formula; symmetry; system; method; max. displacement of host atoms [angstrom]
InGa2AlS6; R3; neutral Li interstitial, 30-atom cell; DFT-LDA; 0.262